[hybrid DFT (HSE06)] Ag2AuVS4 [No. 121], (100) surface, 5.5 Å film: electron affinity χ = 4.53 eV
[hybrid DFT (HSE06)] Sc2Ge3Te6 [Cm]: density of states within about 0.4 eV of the Fermi energy = 0.151 states/eV per atom